Simulation summary

LAK on r2SCAN geometries gives an In atom (bonded to 4 O and 1 H; to 5 O without the defect; 1.91 Å from the defect) at an O vacancy holding one H (charge -1; as H on metal; the missing O was bonded to 2 In and 2 Zn; nearest metals Zn at 1.9 Å, In at 1.9 Å, Zn at 2.4 Å, In at 2.6 Å and Zn at 3.0 Å) in amorphous InZnO_x (In/Zn = 1/2) (remark: such values missed their lab check, which had only other elements; a learned potential made the glass; it may ionize in a larger cell; metals trap two of the electrons, and in HSE06 such forms are almost never as stable as charge +1; the sign means little, as η is near 1) a quadrupole coupling C_Q of ¹¹⁵In of -148 MHz.
DFT-r2SCAN gives an In atom (bonded to 6 O; to 5 O without the defect; 3.79 Å from the defect) at interstitial H (charge -1; as H on metal; nearest metals In at 1.7 Å, In at 3.0 Å, Ga at 3.1 Å, Ga at 3.3 Å and Ga at 3.6 Å) in amorphous InGaZnO_x (In/Ga/Zn molar ratio 2/3/1) (remark: such values missed their lab check, which had only other elements; a learned potential made the glass; usually not the lowest form at this charge) a quadrupole coupling C_Q of ¹¹⁵In of -315 MHz and a field-gradient asymmetry η of 0.40.
HSE06 on r2SCAN geometries gives an In atom (neighbours O at 2.08, 2.10, 2.11, 2.14 and 2.63 Å; H at 1.98 Å; nearest metal In at 3.31 Å; 1.98 Å from the defect) at an O vacancy holding two H (charge +2; as one H on metal and a hydroxyl; the missing O was bonded to 3 In and 1 Zn; nearest metals In at 2.1 Å, In at 2.1 Å, In at 2.6 Å, Zn at 2.9 Å and In at 3.2 Å) in amorphous InZnO_x (In/Zn = 2/1) (remark: such values missed their lab check, which had only other elements; a learned potential made the glass) a quadrupole coupling C_Q of ¹¹⁵In of 208 MHz and a field-gradient asymmetry η of 0.79.
HSE06 on r2SCAN geometries predicts that an In atom (bonded to 4 O; 3.78 Å from the defect) at interstitial H (charge -1; as H on metal; nearest metals In at 1.7 Å, In at 3.1 Å, In at 3.1 Å, In at 3.2 Å and In at 3.5 Å) in glassy In2O3 (remark: such values missed their lab check, which had only other elements; a learned potential made the glass; usually not the lowest form at this charge; includes a lasting rearrangement of the glass) has a quadrupole coupling C_Q of ¹¹⁵In of 294 MHz.
LAK on r2SCAN geometries gives an In atom (bonded to 6 O at 2.18 to 2.39 Å) in amorphous InGaZnO_x (In/Ga/Zn molar ratio 1/2/1) (defect-free, quenched sample 8) (remark: such values missed their lab check, which had only other elements; a learned potential made the glass; the sign means little, as η is near 1) a quadrupole coupling C_Q of ¹¹⁵In of -137 MHz.
LAK on r2SCAN geometries predicts that an In atom (bonded to 4 O at 2.01 to 2.15 Å) in amorphous InZnO_x (In/Zn = 1/1) (defect-free, quenched sample 7) (remark: such values missed their lab check, which had only other elements; a learned potential made the glass) has a quadrupole coupling C_Q of ¹¹⁵In of 286 MHz.
HSE06 on r2SCAN geometries gives an In atom (bonded to 5 O; to 6 O without the defect; 3.32 Å from the defect) at an O vacancy holding two H (charge 0; as two H on metals; the missing O was bonded to 3 In and 1 Ga; nearest metals In at 2.1 Å, Ga at 2.2 Å, In at 2.3 Å, In at 2.4 Å and In at 3.3 Å) in amorphous In-Ga oxide (In:Ga = 3:1) (remark: such values missed their lab check, which had only other elements; a learned potential made the glass; the sign means little, as η is near 1) a quadrupole coupling C_Q of ¹¹⁵In of 202 MHz.
DFT-r2SCAN predicts that an In atom (bonded to 5 O; 3.72 Å from the defect) at an O vacancy (charge +2; the missing O was bonded to 3 In; nearest metals In at 2.5 Å, In at 2.6 Å, In at 2.6 Å, In at 3.4 Å and In at 3.4 Å) in amorphous InZnO_x (In/Zn = 5/1) (remark: such values missed their lab check, which had only other elements; a learned potential made the glass) has a quadrupole coupling C_Q of ¹¹⁵In of -250 MHz and a field-gradient asymmetry η of 0.55.
HSE06 on r2SCAN geometries gives an In atom (bonded to 5 O; to 6 O without the defect; 2.25 Å from the defect) at an O vacancy (charge 0; the missing O was bonded to 1 In, 1 Ga and 1 Zn; nearest metals Ga at 1.7 Å, Zn at 1.7 Å, In at 2.2 Å, In at 3.0 Å and Zn at 3.3 Å) in amorphous InGaZnO_x (In/Ga/Zn molar ratio 2/1/3) (remark: such values missed their lab check, which had only other elements; a learned potential made the glass) a quadrupole coupling C_Q of ¹¹⁵In of 197 MHz.
HSE06 on r2SCAN geometries predicts that an In atom (bonded to 6 O; 2.62 Å from the defect) at interstitial H (charge +1; as a hydroxyl; nearest metals Zn at 2.5 Å, Zn at 2.5 Å, In at 2.6 Å, In at 2.7 Å and In at 2.8 Å) in amorphous InGaZnO_x (In/Ga/Zn molar ratio 1/3/2) (remark: such values missed their lab check, which had only other elements; a learned potential made the glass; the sign means little, as η is near 1) has a quadrupole coupling C_Q of ¹¹⁵In of -149 MHz.
DFT-r2SCAN predicts that an In atom (bonded to 5 O; to 4 O without the defect; 2.83 Å from the defect) at interstitial H (charge +1; as a hydroxyl; nearest metals In at 2.5 Å, Zn at 2.5 Å, In at 2.6 Å, In at 2.8 Å and In at 3.0 Å) in amorphous In-Ga-Zn oxide (In:Ga:Zn = 4:1:1) (remark: such values missed their lab check, which had only other elements; a learned potential made the glass) has a quadrupole coupling C_Q of ¹¹⁵In of -271 MHz and a field-gradient asymmetry η of 0.75.
DFT-r2SCAN gives an In atom (bonded to 6 O; 3.83 Å from the defect) at an O vacancy with one H 2.3 Å away (charge +1; as H on metal; the missing O was bonded to 1 In, 1 Ga and 2 Zn; the metals nearest to the vacant site are Ga at 2.0 Å, Zn at 2.2 Å, Zn at 2.4 Å, In at 3.0 Å and Ga at 3.1 Å) in glassy InGaZnO4 (remark: such values missed their lab check, which had only other elements; a learned potential made the glass) a quadrupole coupling C_Q of ¹¹⁵In of 163 MHz and a field-gradient asymmetry η of 0.86.
HSE06 on r2SCAN geometries gives an In atom (bonded to 6 O; 3.92 Å from the defect) at an O vacancy with one H 4.0 Å away (charge -1; as H on metal; the missing O was bonded to 2 In and 2 Zn; the metals nearest to the vacant site are Ga at 1.6 Å, In at 1.6 Å, Zn at 2.1 Å, Ga at 3.2 Å and Zn at 3.4 Å) in amorphous InGaZnO_x (In/Ga/Zn molar ratio 3/1/1) (remark: such values missed their lab check, which had only other elements; a learned potential made the glass; it may ionize in a larger cell; metals trap two of the electrons, and in HSE06 such forms are almost never as stable as charge +1) a quadrupole coupling C_Q of ¹¹⁵In of 164 MHz.
LAK on r2SCAN geometries gives an In atom (bonded to 5 O at 2.05 to 2.21 Å) in amorphous InGaO_x (In/Ga = 1/1) (defect-free, quenched sample 5) (remark: such values missed their lab check, which had only other elements; a learned potential made the glass) a quadrupole coupling C_Q of ¹¹⁵In of 277 MHz.
DFT-r2SCAN gives an In atom (with a share of the trapped electrons; neighbours O at 2.07, 2.12, 2.14 and 2.16 Å; nearest metal In at 3.02 Å; 1.91 Å from the defect) at an O vacancy (charge 0; the missing O was bonded to 2 In and 2 Zn; nearest metals In at 1.8 Å, In at 1.9 Å, Zn at 2.0 Å, Zn at 2.6 Å and Ga at 3.7 Å) in amorphous In-Ga-Zn oxide (In:Ga:Zn = 5:1:6) (remark: such values missed their lab check, which had only other elements; a learned potential made the glass) a quadrupole coupling C_Q of ¹¹⁵In of 85 MHz and a field-gradient asymmetry η of 0.78.
HSE06 on r2SCAN geometries gives an In atom (bonded to 4 O and 1 H; to 4 O without the defect; 2.21 Å from the defect) at interstitial H (charge -1; as H on metal; nearest metals Ga at 1.6 Å, In at 2.2 Å, Zn at 2.6 Å, Zn at 2.7 Å and Ga at 3.6 Å) in amorphous InGaZnO_x (In/Ga/Zn molar ratio 1/1/2) (remark: such values missed their lab check, which had only other elements; a learned potential made the glass; usually not the lowest form at this charge; includes a lasting rearrangement of the glass) a quadrupole coupling C_Q of ¹¹⁵In of 255 MHz.